Computed values

Compound  Symmetry  Case  Method  Remark  Result
orthorhombic SnZrS4  #74  neutral antisite Sn on the S sublattice (Sn_S) (next to 2 Sn and 1 Zr), 24 atoms/cell  r2SCAN meta-GGA  -  mean outward NN displacement Δr around the defect 0.087 Å; maximum host-atom displacement 0.587 Å
InGaAsSb  R3m  neutral Ga-on-Sb antisite, 28-atom cell  DFT (PBEsol)  -  mean outward NN displacement Δr around the defect -0.168 Å; maximum host-atom displacement 0.176 Å
trigonal Mo2SSe2Te  #156  neutral antisite S on the Te sublattice (S_Te), 24 atoms/cell  rev-vdW-DF2  -  mean outward NN displacement Δr around the defect -0.052 Å; maximum host-atom displacement 0.054 Å
WMoSeTe3  P3m1  neutral Te vacancy (site 3 of 3), 24-atom cell  rev-vdW-DF2  -  mean outward NN displacement Δr around the defect -0.198 Å; maximum host-atom displacement 0.251 Å
tetragonal ordered Hf0.5Zr0.5C  #129  neutral C monovacancy (V_C) (next to 1 Hf and 5 Zr), 32 atoms/cell  DFT (PBEsol)  -  mean outward NN displacement Δr around the defect 0.066 Å; maximum host-atom displacement 0.081 Å
trigonal ordered MoS0.5Se1.5  #156  neutral Mo monovacancy (V_Mo) (next to 3 S and 3 Se), 24 atoms/cell  PBE+D3(BJ)  -  mean outward NN displacement Δr around the defect -0.031 Å; maximum host-atom displacement 0.112 Å
tetragonal Bi2O2Te  #139  neutral antisite Bi on the Te sublattice (Bi_Te), 25 atoms/cell  DFT-LDA  -  mean outward NN displacement Δr around the defect -0.006 Å; maximum host-atom displacement 0.022 Å
ScGaAl2O6  R3  neutral Sc vacancy, 40-atom cell  DFT (PBEsol)  -  mean outward NN displacement Δr around the defect 0.153 Å; maximum host-atom displacement 0.201 Å
orthorhombic NiFe7  #65  neutral Ni monovacancy (V_Ni), 32 atoms/cell  DFT (PBEsol)  -  mean outward NN displacement Δr around the defect -0.089 Å; maximum host-atom displacement 0.090 Å
trigonal ordered Ta0.5Nb0.5N  #164  neutral Ta monovacancy (V_Ta), 32 atoms/cell  DFT (PBEsol)  -  mean outward NN displacement Δr around the defect 0.041 Å; maximum host-atom displacement 0.073 Å
monoclinic ZnCdMg2O4  #6  neutral O monovacancy (V_O) (next to 1 Cd, 1 Mg and 2 Zn), 32 atoms/cell  DFT (PBE)  -  mean outward NN displacement Δr around the defect -0.069 Å; maximum host-atom displacement 0.460 Å
ZnTe  F-43m  neutral Zn vacancy, 32-atom cell  DFT (PBE)  -  mean outward NN displacement Δr around the defect -0.153 Å; maximum host-atom displacement 0.153 Å
orthorhombic ordered Sn0.3125Ge0.6875  #25  neutral Ge monovacancy (V_Ge) (site 4 of 7), 32 atoms/cell  DFT (PBEsol)  -  mean outward NN displacement Δr around the defect -0.478 Å; maximum host-atom displacement 0.720 Å
monoclinic ZrHf4CN4  #8  neutral N monovacancy (V_N) (site 3 of 4), 30 atoms/cell  DFT (PBEsol)  -  mean outward NN displacement Δr around the defect 0.059 Å; maximum host-atom displacement 0.064 Å
TiMoAl10  P312  neutral Ti-on-Al antisite (site 4 of 5), 36-atom cell  DFT (PBE)  -  mean outward NN displacement Δr around the defect 0.012 Å; maximum host-atom displacement 0.028 Å
alpha-Si3N4  P31c  neutral N vacancy (site 4 of 4), 28-atom cell  DFT (PBEsol)  -  mean outward NN displacement Δr around the defect -0.086 Å; maximum host-atom displacement 0.086 Å
monoclinic SnGeSi4N8  #6  neutral Si monovacancy (V_Si) (site 1 of 4), 28 atoms/cell  DFT (PBEsol)  -  mean outward NN displacement Δr around the defect 0.239 Å; maximum host-atom displacement 0.646 Å
tetragonal IrNi3Ge2Si2  #107  neutral antisite Ir on the Ni sublattice (Ir_Ni) (next to 4 Ge and 2 Si), 32 atoms/cell  DFT (PBE)  -  mean outward NN displacement Δr around the defect 0.024 Å; maximum host-atom displacement 0.153 Å
trigonal NbSiC2  #156  neutral Nb monovacancy (V_Nb) (site 2 of 2), 32 atoms/cell  DFT (PBEsol)  -  mean outward NN displacement Δr around the defect 0.043 Å; maximum host-atom displacement 0.135 Å
tetragonal ordered Ga0.5Al0.5P  #115  neutral antisite P on the Al sublattice (P_Al), 32 atoms/cell  DFT (PBE)  -  mean outward NN displacement Δr around the defect 0.052 Å; maximum host-atom displacement 0.052 Å
orthorhombic WTaO4  #65  neutral antisite W on the Ta sublattice (W_Ta), 24 atoms/cell  r2SCAN meta-GGA  -  mean outward NN displacement Δr around the defect 0.017 Å; maximum host-atom displacement 0.146 Å
rorisite (CaFCl)  #129  neutral Ca monovacancy (V_Ca), 48 atoms/cell  DFT (PBE)  -  mean outward NN displacement Δr around the defect 0.207 Å; maximum host-atom displacement 0.208 Å
monoclinic ordered Sn0.5Si0.5O2  #4  neutral O monovacancy (V_O) (site 2 of 4), 24 atoms/cell  r2SCAN meta-GGA  doubtful: the result may have an error that comes from the set-up or the analysis  mean outward NN displacement Δr around the defect -0.178 Å
KSc3VP4  P-43m  neutral K vacancy, 36-atom cell  DFT-LDA  -  mean outward NN displacement Δr around the defect -0.127 Å; maximum host-atom displacement 0.134 Å